Calculated properties

LaTeBr [P4/nmm, tetragonal] | PET-OMAD-S (machine-learned potential) | mean atomic volume: 30 Å^3/atom
Li2SnSTe2 [P3m1] | DFT-HSE06 (remark: without LO-TO splitting) | ω_max(Γ): 285 cm^-1
HfSn2SiO8 [C2/m, monoclinic] | DFT-PBEsol (remark: without LO-TO splitting) | ω_max(Γ): 782 cm^-1
TiCoAl [I4mm] | MACE-MPA-0 (machine-learned potential) | formation energy from the elements: -0.4 eV per atom